First-principles data

ordered BiSbSe0.5S0.5Te2, V_Te⁰ defect (site 2 of 4) in a sheet, supercell size: 20 atoms; RPBE+D3 (remark: doubtful); total spin magnetic moment of the cell: 0.095 μ_B
monoclinic IrRu (C2/m, No. 12); LDA (remark: doubtful: it includes the strain energy of another functional's geometry); formation enthalpy: -0.01 eV/atom
B3 AlSb; PBE; electron effective mass m*: 0.33 m0; vs experimental value: electron mass 0.29 m_e (conductivity, X minima)
marcasite-type OsP2 (010) surface, 17.7 Å thick; AM05; E_vac − E_VBM: 5.33 eV
trigonal CuInSe2 (11-20) surface (P3m1, No. 156), 6.1 Å thick; PET-MAD-S 1.6 (machine-learned potential); surface energy γ: 0.36 J/m²
monoclinic Na6S7Sn2 (C2/c, No. 15), In_Sn defect, 1 of 4 replaced; PBE (remark: doubtful); total spin magnetic moment of the cell: 0.998 μ_B
hexagonal ordered Ta0.5Nb0.5SeTe (P-6m2, No. 187); PBE+D3(BJ); unit-cell edge length a: 3.510 angstrom; unit-cell parameter c: 13.10 angstrom
Ga4AlSb5 (R3m); PET-MAD-S 1.6 (machine-learned potential) (remark: without LO-TO splitting); highest Γ-point phonon frequency: 319 cm-1
CuRh2Se4 (I41/amd), I substituting for Se, 1 in 16; PBEsol; substitution energy E_sub: 0.34 eV
orthorhombic BiSbSe3 (100) surface (Pnma, No. 62), 17.4 Å thick; HSE06; theoretical minimum direct band gap: 1.625 eV
monoclinic ordered Sb2S1.5Te1.5 (Cm, No. 8), freestanding sheet, thickness of 2 layers; r²SCAN+D4 (remark: doubtful); electron affinity: 5.31 eV
beta-N4Si3 (0001) surface, 4.4 Å thick; HSE06@PBE; theoretical E_gap: 2.66 eV; vs experimental value: bulk N4Si3 (amorphous): band gap 5.0 eV (stoichiometric)
PaBr4 (I41/amd), (101) surface, 11.8 Å film; r2SCAN; largest local magnetic moment (spin contribution): 0.924 μ_B
tetragonal SrTiO3 (I4/mcm), (100) surface, 8.3 Å film; rigid-ion Morse (force field) (remark: doubtful); surface energy γ: 1.62 J/m²
LuPd3 (Pm-3m), (111) surface, 6.9 Å film; PBEsol; surface energy γ: 1.72 J/m²
tetragonal ordered MgS0.5Se0.5 (P-4m2, No. 115), Cl_Se defect, 1 of 8 replaced; r²SCAN+D4 (remark: doubtful: it includes the strain energy of another functional's geometry); substitution energy E_sub: 1.47 eV
fluorite-type CoSi2 (111) surface (Fm-3m, No. 225), 6.2 Å thick; PBE; density of states within about 0.2 eV of the Fermi energy: 0.588 states/eV per atom
cubic F6Na2Ni (Fm-3m, No. 225); PBE; V/N: 12.8 Å3/atom
4H-CSi, V_C⁰ defect (site 1 of 2), 72-atom supercell, Si-rich conditions; SevenNet-l3i5 (machine-learned potential); defect formation energy: 2.17 eV
TiSi (Cmmm), (010) surface, 10.2 Å film; PBEsol; theoretical E_gap: 0.00 eV; vs experimental value: bulk TiSi (Pnma): band gap 0 eV (metallic, no gap)
tetragonal ordered Ge0.5Si0.5O2 (P-42_1m, No. 113), V_Si⁰ defect, supercell size: 24 atoms; LDA (remark: doubtful: the moment doesn't fit the electron count, so bands are partly filled on this k-mesh); theoretical largest spacing between adjacent energy levels near the Fermi level: 2.902 eV; theoretical E_gap (HOMO-LUMO): 0.000 eV
Cs3Y3N2 (P-62m), S substituting for N, 1 in 6; PBE; unit-cell edge length a: 6.939 angstrom; unit-cell parameter c: 7.647 angstrom; average bond length at the dopant site (3 nearest neighbors): 2.795 angstrom; per-atom volume change ΔV/V_0: 0.212 %
rock-salt SnAs (Fm-3m); PBEsol+D3(BJ) (remark: doubtful: it includes the strain energy of another functional's geometry); formation enthalpy: -0.14 eV/atom
monoclinic ordered In0.2Ga0.8P0.6As0.4 (010) surface (Cm, No. 8), 4.0 Å thick; PET-OMAD-S (machine-learned potential); surface energy γ: 0.61 J/m²
trigonal CGeSiSn (11-20) surface (P3m1, No. 156), 7.5 Å thick; PBE; surface energy γ: 0.77 J/m²
AlPO4 (I-4), neutral Al-on-P antisite, under -1.5% of biaxial strain in the (001) plane, 48-atom cell; LDA; theoretical largest spacing between adjacent energy levels near the Fermi level: 5.108 eV; theoretical E_gap (HOMO-LUMO): 0.559 eV; vs experimental value: undoped AlPO4 (phase not stated): optical gap 8.1 eV
monoclinic Cl4FeK (P2_1/c, No. 14), V_Cl⁰ defect (site 2 of 4), supercell size: 24 atoms; r2SCAN; avg. 1NN radial relaxation around the defect (+ outward, − inward): 1.452 angstrom; maximum atomic displacement in the host lattice: 1.464 angstrom
hexagonal B2Mn (P6/mmm, No. 191), C_i⁰ defect, 24-atom supercell, B-rich conditions; r2SCAN (remark: not the ground state; doubtful: it includes the strain energy of another functional's geometry); defect formation energy: 5.80 eV
wurtzite AlAs (P63mc), (10-10) surface, 13.9 Å film; revPBE; electron affinity: 3.60 eV; vs experimental value: AlAs (F-43m): electron affinity 3.5 eV (approximate value)
LiAlC2O6 (R-3), P substituting for O, 1 in 24; mBJ; total spin magnetic moment of the cell: 1 μ_B; largest local magnetic moment (spin contribution): 0.436 μ_B
trigonal As2In6P3Sb (10-10) surface (P31m, No. 157), 6.5 Å thick; revPBE+D3(BJ) (remark: doubtful: it includes the strain energy of another functional's geometry); surface energy γ: 0.77 J/m²
C14 Al2Hf (10-10) surface (P6_3/mmc, No. 194), 13.5 Å thick; LDA; density of states within about 0.2 eV of the Fermi energy: 0.463 states/eV per atom